{"formula": "bixbyite indium oxide", "case": "Mo_In–Mg_In, charge +1, spin 1/2, on the In site with 6 O at a mean 2.18 Å and the In site with 6 O at a mean 2.19 Å, about C1 symmetry, nucleus: Mg with 5 O at 2.04 to 2.18 Å, part of the defect, 3.45 Å from the atom with the most spin", "xc": "DD-PBE0 on HSE06 geometries", "remark": "the isotropic part lacks core polarization", "²⁵Mg isotropic hyperfine coupling constant [MHz]": -0.48, "b(²⁵Mg) = (A∥ − a)/2 [MHz]": -0.12}
{"formula": "wurtzite aluminum nitride", "case": "Hᵢ–Zn_Al, q = +1, S = 1/2, approximate Cs symmetry", "xc": "DD-PBE0 on HSE06 geometries", "total aluminum spin population [electrons]": 0.00, "total hydrogen spin population [electrons]": 0.00, "total nitrogen spin population [electrons]": 0.95, "total zinc spin population [electrons]": 0.06}
{"formula": "non-crystalline CaMgSi₂O₆", "case": "reaction Ca-O + HF → Ca-F + H-O of one molecule with one Ca-O bond, one 2.36 Å bond taken as typical, Ca (attacked, 6 O neighbours) and O (leaving, 1 Si, 1 Mg and 1 Ca neighbours at 104° and 129° to the bond)", "xc": "r²SCAN+rVV10", "remark": "not checked against measurements; a learned potential made the glass; other bonds change too; the search is unsure in glasses with a metal", "energy of the pre-reaction complex relative to the gas-phase molecule and the bare glass [eV]": -0.69}
{"formula": "WSi₂ (tungsten disilicide)", "sg": "I4/mmm, tetragonal", "case": "Hᵢ defect, P_H₂ = 1 bar, solid solution only, compounds not considered", "xc": "r²SCAN+rVV10 on rescaled r²SCAN geometries", "remark": "not checked against measurements", "log₁₀ ceq (dissolved H atoms per host atom, T = 100 °C)": -23.1, "log₁₀ ceq (dissolved H atoms per host atom, T = 400 °C)": -14.4, "log₁₀ ceq (dissolved H atoms per host atom, T = 800 °C)": -10.3}
{"formula": "monoclinic HfO2", "sg": "P21/c", "case": "Sn on Hf's site next to interstitial H, net spin 1 μB at charge 0 and 0 μB at charge -1, in a metastable form at charge -1", "xc": "r²SCAN", "remark": "one charge is never the lowest (negative U); the host also self-traps holes; such values missed their lab check", "spectral width of the emission at T = 0 K (h⁺ capture, initial q = -1) [eV]": 0.57}
{"formula": "the gas-phase protolysis TaCl5 + CH3CH2OH → Ta(CH3CH2O)Cl4 + HCl", "xc": "ωB97M-V//ωB97X-D3(BJ)", "remark": "this method missed its lab check on activation energies", "singlet TS enthalpy relative to isolated reactants (T = 298 K) [kJ/mol]": -17.3}
{"formula": "Si₂H₆* → SiH₃SiH₂* + H* on acac-precovered Ru(0001) (2.5 acac/nm²)", "case": "1.59 nm² cell, acac: acetylacetonate", "xc": "r²SCAN+rVV10//rev-vdW-DF2", "remark": "the same calculation in rev-vdW-DF2 missed its lab check on clean surfaces' barriers; an adsorbate has partly split; an adsorbed state may be short-lived; it may split as it lands; the top lies below the separated reactants or products", "activation barrier relative to the adsorbed reactant [eV]": 0.17}
{"formula": "amorphous In-Ga mixed oxide with a molar In-to-Ga ratio of 1:2", "case": "O atom (bonded to 1 In and 2 Ga at 1.85 to 2.16 Å) (the lower in coupling of 2 such), defect-free quenched configuration #6", "xc": "r²SCAN", "remark": "such values missed their lab check; a learned potential made the glass", "NQCC C_Q for ¹⁷O [MHz]": 3.23, "asymmetry ηQ of the quadrupole coupling tensor": 0.33}
{"formula": "alpha-Al2O3", "sg": "R-3c", "case": "Ga on Al's site next to Si on Al's site, in its lowest form at each charge", "xc": "r²SCAN", "remark": "not checked against measurements", "lowest principal value of the force dipole tensor at defect charge q = -1, Fermi level at the top of the valence band (positive when it dilates the crystal) [eV]": 7.8, "middle eigenvalue of the elastic dipole tensor, charge state -1, EF at the valence band maximum (positive for lattice expansion) [eV]": 23.8, "highest principal component of the elastic dipole tensor, P_max (charge state -1, Fermi level at the valence band maximum, positive for expansion of the host) [eV]": 23.8}
{"formula": "aqueous Si-Cl hydrolysis on post-halogen-etch Si (Si(SiH₃)₃-Cl cluster) with H₃O⁺ as the acid", "case": "associative pathway, 2 additional explicit waters, etchant concentration 1 mol/L", "xc": "DLPNO-CCSD(T)/CBS//B3LYP-D4 plus ωB97M-V/SMD solvation", "remark": "this method missed its lab check; no saddle was found, so a constrained structure stands in for it; probably too high, as the hydronium must stay beside the bond", "Gibbs energy of activation Δ‡G for TS1 measured from the isolated reactants (formation of the Si-O bond, 25 °C) [kJ/mol]": 84.2, "free-energy change from the separated reactants to the second transition state (Si–Cl bond scission accompanied by hydrogen transfer) at 25 °C [kJ/mol]": 92.0}
{"formula": "inward diffusion of P at the Si/Ti-terminated Ti5Si3(0001) surface", "case": "2.1 P atoms/nm², from its most stable site up to 2.15 Å deep to that 2.15 to 4.3 Å deep", "xc": "BEEF-vdW on rescaled rev-vdW-DF2 geometries", "remark": "not checked against measurements", "Ea (overall, without ZPE) [eV]": 3.44}
{"formula": "amorphous hydrogenated silicon carbonitride (a-SiCN:H) containing 21 at.% hydrogen (Si₄₆N₃₂C₂₆H₂₈ model)", "case": "reaction Si-H + H2 → Si-H + H2 of one molecule with one Si-H bond, for a single site chosen for its low-energy transition state, bond length 1.47 Å, the Si under attack bound to 1 H, 2 N and 1 C and the departing H to 1 Si", "xc": "r²SCAN+rVV10", "remark": "the glass is a bond-switching model; this glass's gap and easiest reactions may be those of defects; the highest of 2 saddles; the H passes by way of another atom", "computed Eg (Γ point, TS) [eV]": 2.90}
{"formula": "single Al adatom at a B-type step on Al(111) with Ge in every other edge site", "xc": "transition-state theory on r²SCAN+rVV10", "remark": "this method missed its lab check on barriers; the adatom is metastable, as it's lower once it enters or rearranges the surface; the added element's arrangement is assumed", "single-path rate of terrace migration by hopping at 25 °C [s⁻¹]": 4.1e+10, "single-path rate of terrace migration by hopping at 100 °C [s⁻¹]": 1e+11}
{"formula": "Co₂Si (dicobalt silicide)", "sg": "Pnma, orthorhombic", "case": "Co randomly substituted for Si, 6.2 per 100 lattice sites, i.e. 19% of the Si sublattice, ferromagnetic initialization", "xc": "GGA-PBEsol", "RMS atomic displacement from lattice sites [Å]": 0.05, "greatest principal strain in any simulation cell with respect to the perfect crystal of equal volume, uncertain by ≤2 points [%]": 0.5}
{"formula": "α-quartz SiO2", "sg": "P3221", "case": "Ge on Si's site next to Hf on Si's site, charge -1, spin 1/2, about C1 symmetry, nucleus: Si with 4 O at 1.59 to 1.63 Å, 3.08 Å from the atom with the most spin", "xc": "PBEsol on HSE06 geometries", "remark": "a lower, rearranged state exists; the isotropic part lacks core polarization", "isotropic part of the ²⁹Si hyperfine tensor [MHz]": -13.6, "axial spin-dipolar term b of the ²⁹Si A-tensor (A∥ = a_iso + 2b) [MHz]": -0.88}
{"formula": "the reaction H2* → 2 H* on Si-terminated C54-TiSi2(111) precovered with 10.3 Cl per nm²", "case": "1.36 nm² cell", "xc": "RPBE//rev-vdW-DF2", "remark": "the layer has a lower arrangement that the search missed; the barrier may be far too high, as the path may not begin at the reactant's lowest pose; the surface itself rearranges; counts from the reactant's rearranged layer; the top may be too high, as its layer is in a higher form than the reactant's; may include a further rebuilding of the surface", "apparent activation barrier, referenced to the gas-phase reactant [eV]": 0.67, "transition-state energy relative to that on the clean surface, both referenced to the gas phase [eV]": 0.27}
{"formula": "HfB₂ (hafnium diboride)", "sg": "P6/mmm, hexagonal", "case": "Be solute, chemical-potential range limited by precipitation of the pure elements or by vacancies forming spontaneously, without other compounds as competing phases", "xc": "RPBE on r²SCAN geometries", "remark": "not checked against measurements; may not be converged with the cell's size; this route is in doubt", "equilibrium activation energy for diffusion by the interstitial mechanism, relative to its most stable site (Hf-rich limit) [eV]": 8.46, "equilibrium activation energy for diffusion by the interstitial mechanism, relative to its most stable site (B-rich limit) [eV]": 7.00}
{"formula": "AlSb (space group F-43m) doped with 5.4×10²⁰ cm⁻³ Cd occupying 3.12% of the Al sublattice", "case": "non-SOC calculation, ordered array of charge-neutral dopants, undoped r2SCAN+rVV10 cell parameters", "xc": "r²SCAN", "remark": "not checked against measurements", "ΔEV on doping (host-core aligned) [eV]": 0.106, "retained spectral weight at the valence band maximum (VBM) [%]": 91, "Cd character at the top of the valence band [%]": 2.5, "conduction-band shift ΔEc relative to the undoped crystal, aligned at the host cores [eV]": 0.047, "remaining spectral weight at the bottom of the conduction band [%]": 98, "Cd contribution to the conduction band minimum [%]": 0.8}
{"formula": "the reaction SiClOCH3* → CH3O* + SiCl* on Si-terminated ZrSi2(021) (axes c < a < b)", "xc": "r²SCAN+rVV10//rev-vdW-DF2", "remark": "the same calculation in rev-vdW-DF2 missed its lab check; the barrier may be too low, as DFT didn't follow the whole path", "activation barrier relative to the adsorbed reactant [eV]": 0.76}
{"formula": "BN (boron nitride)", "sg": "F4̄3m, cubic", "case": "Hᵢ–Be_B, charge -1, spin 1/2, about C3v symmetry, nucleus: H with 1 Be at 1.49 Å and 3 B at 1.62 Å, part of the defect and with the most spin", "xc": "HSE", "remark": "this charge is never the stable one", "weakest principal component of the ¹H hyperfine interaction [MHz]": 1278, "¹H principal hyperfine coupling constant (intermediate in magnitude) [MHz]": 1278, "strongest principal component of the ¹H hyperfine interaction [MHz]": 1283}
{"formula": "amorphous Ga₂O₃ (a-Ga₂O₃)", "case": "Ga atom (bonded to 5 O; 3.10 Å from the defect) at interstitial H (charge -1; as H on metal; nearest metals Ga at 1.5 Å, Ga at 2.4 Å, Ga at 3.1 Å, Ga at 3.2 Å and Ga at 3.3 Å)", "xc": "HSE06 on r²SCAN geometries", "remark": "such values missed their lab check; a learned potential made the glass; usually not the lowest form at this charge", "quadrupole interaction constant C_Q of the ⁷¹Ga nucleus [MHz]": 11.8}
{"formula": "Ta (tantalum)", "sg": "P4₂/mnm, tetragonal", "case": "Hᵢ defect, other low-energy H position, CN = 4 (Ta), 1.87 Å to the nearest regular Ta lattice site", "xc": "r²SCAN", "H LVM energy (lowest of 3 modes, fixed host) [meV]": 146, "second-lowest of the three local vibrational mode energies of H (host atoms fixed) [meV]": 155, "highest H vibrational frequency ħω in the rigid-lattice approximation [meV]": 170}
{"formula": "ordinary As-As bond with an additional oxygen atom close to the interface between an Al₂O₃ overlayer and As-terminated In₀.₅Ga₀.₅As(001)", "case": "1.2 Å below the upper Al₂O₃/As-terminated In₀.₅Ga₀.₅As(001) interface (interface 1), in the In₀.₅Ga₀.₅As", "xc": "HISS", "remark": "one site in one model; the passivant doesn't stay bonded at the defect; the defect moves or rebonds away from this site; not checked against measurements", "binding energy relative to an isolated O atom with the Fermi level at midgap of In₀.₅Ga₀.₅As (positive = bound) [eV]": 5.13, "O binding energy Eb (free-atom reference, positive if bound, EF at the In₀.₅Ga₀.₅As CBM) [eV]": 5.97}
{"formula": "amorphous In-Ga mixed oxide with a molar In-to-Ga ratio of 1:5", "case": "Ga atom (bonded to 4 O; 2.93 Å from the defect) at interstitial H (charge +1; as a hydroxyl; nearest metals Ga at 2.5 Å, In at 2.6 Å, Ga at 2.6 Å, In at 2.6 Å and Ga at 2.7 Å)", "xc": "HSE06 on r²SCAN geometries", "remark": "such values missed their lab check; a learned potential made the glass", "quadrupole interaction constant C_Q of the ⁷¹Ga nucleus [MHz]": 22.8}
{"formula": "amorphous Ga-Zn oxide (Ga:Zn = 5:1)", "case": "11 O atoms (those within 4 Å of the defect) at an O vacancy holding one H (charge -1; as H on metal; the missing O was bonded to 3 Ga; nearest metals Ga at 1.8 Å, Ga at 1.8 Å, Ga at 2.5 Å, Ga at 3.4 Å and Ga at 3.7 Å)", "xc": "r²SCAN", "remark": "not checked against measurements; a learned potential made the glass; metals trap two of the electrons; without the cell's charged background, about 0.2 eV higher per unit of positive charge", "mean O 1s binding energy shift in the initial-state approximation, relative to the same atoms without the defect [eV]": -0.05}
{"formula": "a-InGaZnO (In:Ga:Zn = 2:3:1)", "case": "O atom (bonded to 1 In and 2 Ga; 2.57 Å from the defect) at interstitial H (charge -1; as H on metal; nearest metals In at 1.9 Å, In at 2.0 Å, Ga at 2.7 Å, In at 3.1 Å and Zn at 3.2 Å)", "xc": "LAK on r²SCAN geometries", "remark": "such values missed their lab check; a learned potential made the glass; usually not the lowest form at this charge; includes a lasting rearrangement of the glass", "NQCC C_Q for ¹⁷O [MHz]": 4.86}
{"formula": "β-Si3N4", "sg": "P63/m", "case": "B on Si's site next to Mg on Si's site, charge 0, spin 1/2, about C1 symmetry, nucleus: N with 2 Si at 1.63 to 1.66 Å and 1 Mg at 1.95 Å, 2.63 Å from the atom with the most spin", "xc": "HSE", "¹⁴N HFC principal value Aii (lowest in magnitude) [MHz]": 2.20, "¹⁴N principal hyperfine coupling constant (middle by magnitude) [MHz]": 2.37, "largest-magnitude principal value of the ¹⁴N hyperfine tensor [MHz]": 9.70, "part of the ¹⁴N hyperfine constant a_iso due to core-electron spin polarization [MHz]": -2.22}
{"formula": "XeF₂ on hydroxyl-covered wurtzite ZnO(0001), bridging OH density 5.6 nm⁻²", "case": "undissociated, 0.92 molecules/nm²", "xc": "rev-vdW-DF2//r²SCAN+rVV10", "remark": "not checked against measurements; the slab has an unscreened polarization field; at best metastable, as a reacted form is lower in r2SCAN+rVV10", "ΔE_ads (negative means binding) [eV]": -0.38}
{"formula": "interstitial Rh atom in phosphosilicate glass with P/Si ratio 1/8", "case": "q = +1, average of the lowest-energy sites of the cells", "xc": "r²SCAN", "remark": "the glass is a bond-switching model", "electrons lost by Rh according to Bader charge analysis [e]": 0.76, "M_tot [Bohr magnetons]": 2}
{"formula": "interstitial H near the interface of SiO2 on the polar faces of Al0.25Ga0.75N", "case": "1.5 Å into the amorphous SiO2 from interface 1, the metal face, (0001), of Al0.25Ga0.75N against SiO2, bonded to 1 N at charge +1, bonded to 1 Al at charge -1", "xc": "HSE", "remark": "one site in one model; a metastable level; the H stays a proton, with its electrons on the stack's own atoms; its depth differs with its charge; this method missed its lab check", "(+1/0) charge transition level above the VBM of Al₀.₂₅Ga₀.₇₅N [eV]": 3.46, "depth of the (+1/0) level below the Al₀.₂₅Ga₀.₇₅N conduction band minimum [eV]": 0.25, "Fermi level above the amorphous SiO₂ VBM at which charge states +1 and 0 have equal formation energy [eV]": 4.46, "trap level (+1/0) below EC of a-SiO₂ [eV]": 3.01}
{"formula": "aqueous cleavage of the Si-Si bond of SiH(OSiH3)(SiH3)-SiH3 (a cluster model of silicon's native oxide) by OH⁻ with N(CH3)4⁺", "case": "3 additional explicit water molecules, 1 M preassociated etchant, associative pathway", "xc": "r²SCAN-D4/SMD//B3LYP-D4", "remark": "this method missed its lab check; rough, as its top isn't a saddle", "ΔG‡ at 25 °C (maximum rise in G from the reactants or any prior minimum) [kJ/mol]": 25.2, "base-10 logarithm of the per-bond Eyring rate in s⁻¹ at 25 °C and a pre-associated etchant concentration of 1 mol L⁻¹": 8.4}
{"formula": "H-terminated Ge(111) (one H per surface Ge atom)", "case": "etch step (*Ge)GeH(OH)2 + H2O(g) → *GeH + GeH(OH)3(g) (H2O breaking the last Ge-Ge back bond), lateral cell size: 1.25 nm²", "xc": "HSE06-D3(BJ)//r²SCAN+rVV10 with a ωB97M-V cluster correction", "remark": "r2SCAN+rVV10 missed its lab check on barriers", "activation barrier relative to the adsorbed reactants [eV]": 1.73, "relative TS energy (separated reactants = 0) [eV]": 1.34, "reverse barrier height measured from the adsorbed product state [eV]": 1.29}